DFT results

- Hf1 O3 Sr1 [Amm2]: GLLB-SC electron effective mass m* 0.62 m₀
- BaFCl [P4/nmm]: PW91 electron effective mass m* 0.56 m₀